Simulation summary

[r2SCAN] delafossite CuRhO2 [R-3m, #166]: orientationally averaged effective hole mass (harmonic average) = 2.096 m_e